Calculated properties

formula  space group  system  method  remark  result
monoclinic La2CaSe4  P2/m  Bi incorporated on the Ca sublattice, 1 of 4 replaced  HSE  -  calculated occupied-unoccupied gap 0.000 eV
triclinic InNH5OF4  P-1  neutral H vacancy (site 2 of 5), 24-atom simulation cell  HSE  -  calculated occupied-unoccupied gap 3.999 eV; total magnetization of the cell 1 Bohr magnetons; largest atomic spin magnetic moment 0.775 Bohr magnetons
tetragonal SnGe9Si2  P-4m2  Sb incorporated on the Sn sublattice, 1 of 4 replaced  DFT-LDA  -  calculated occupied-unoccupied gap 0.000 eV; calculated width of the largest electronic gap close to EF 0.249 eV
In8P2As3Sb3  Cm  -  r2SCANh  -  calculated occupied-unoccupied gap 0.163 eV
rhombohedral GaCrB2O6  R-3  neutral B vacancy, 40-atom simulation cell  GW (G0W0@r2SCAN)  -  calculated occupied-unoccupied gap 1.679 eV
hexagonal CrLiRbO4  P6_3  Pt incorporated on the Li sublattice, 1 of 6 replaced  GGA-PBEsol  -  calculated occupied-unoccupied gap 0.406 eV
Ge  P43212  Cd substituting for Ge (site 1 of 2), 1 in 48  HSE  -  calculated occupied-unoccupied gap 0.111 eV
monoclinic FeC6N6H8O2  C2/m  -  HISS  -  calculated occupied-unoccupied gap 4.551 eV; largest atomic spin magnetic moment 3.626 Bohr magnetons
TaRuFeAl  F-43m  neutral Al-on-Fe antisite, 32-atom cell  HSE  -  calculated occupied-unoccupied gap 0.000 eV
monoclinic Al2Ga6NP7  Pm  neutral P vacancy (site 5 of 7), 32-atom simulation cell  GGA-PBEsol  -  calculated occupied-unoccupied gap 0.000 eV
orthorhombic In4NP3  Pmm2  neutral N-on-P antisite defect (site 2 of 2), 32-atom simulation cell  HSE  -  calculated occupied-unoccupied gap 0.035 eV
monoclinic Mo4WS8Se2  Cm  Sc incorporated on the Mo sublattice (site 3 of 4), 1 of 12 replaced  HSE06+D3(BJ)  doubtful: the moment doesn't fit the electron count, so bands are partly filled on this k-mesh  calculated occupied-unoccupied gap 0.000 eV; total magnetization of the cell 0.778 Bohr magnetons; largest atomic spin magnetic moment 0.233 Bohr magnetons
Ba4GeBr4  C2/m  neutral Ge-on-Br antisite (5-fold site), 27-atom cell  r2SCAN+rVV10  doubtful: the moment doesn't fit the electron count, so bands are partly filled on this k-mesh  calculated occupied-unoccupied gap 0.000 eV
SC16 GaAs  -  P incorporated on the As sublattice, 1 of 16 replaced  DFT-LDA  -  calculated occupied-unoccupied gap 0.000 eV
orthorhombic Al2Ru  Fddd  Ga incorporated on the Ru sublattice, 1 of 8 replaced  GGA-PBEsol  -  calculated occupied-unoccupied gap 0.000 eV
monoclinic TaCl4  C2/m  neutral Cl vacancy (site 1 of 3), 40-atom simulation cell  HSE12  -  calculated occupied-unoccupied gap 1.388 eV; total magnetization of the cell 1 Bohr magnetons; largest atomic spin magnetic moment 0.255 Bohr magnetons
α-Ta2SrO6  -  As incorporated on the O sublattice (site 2 of 4), 1 of 24 replaced  DD-r2SCANH  -  calculated occupied-unoccupied gap 2.510 eV; total magnetization of the cell 1 Bohr magnetons; largest atomic spin magnetic moment 0.426 Bohr magnetons
rhombohedral RuLaBa2O6  R-3  Lu incorporated on the Ba sublattice, 1 of 6 replaced  HSE  not the ground state  calculated occupied-unoccupied gap 0.053 eV; total magnetization of the cell 8 Bohr magnetons; largest atomic spin magnetic moment 1.817 Bohr magnetons
triclinic Nb3S5  P1  Zr incorporated on the Nb sublattice (site 3 of 6), 1 of 12 replaced  GFN1-xTB (tight binding)  -  calculated occupied-unoccupied gap 0.000 eV
orthorhombic GaIn2As2Sb  Pmm2  Si incorporated on the Ga sublattice (next to 4 As), 1 of 4 replaced  r2SCAN+SOC  -  calculated occupied-unoccupied gap 0.000 eV
orthorhombic In7N2PAs4  Imm2  neutral P self-interstitial, 28-atom simulation cell  HSEsol  doubtful: the moment doesn't fit the electron count, so bands are partly filled on this k-mesh  calculated occupied-unoccupied gap 0.000 eV; total magnetization of the cell 0.750 Bohr magnetons; largest atomic spin magnetic moment 0.103 Bohr magnetons
SnGe7  P-4m2  neutral Ge vacancy (site 2 of 4), 32-atom cell  rev-vdW-DF2  -  calculated occupied-unoccupied gap 0.000 eV
ScBiS3  P21/m  P substituting for S (next to 3 Bi), 1 in 24  GGA-PBEsol  -  calculated occupied-unoccupied gap 0.000 eV
kesterite SnZnCu2S4  -  P incorporated on the S sublattice, 1 of 16 replaced  GGA-PBEsol  -  calculated occupied-unoccupied gap 0.000 eV